Calculated properties

When MoO3·H2O (No. 36) is calculated with r²SCAN+D4, at 0 K, by one route, the Psp is 43.5 μC/cm².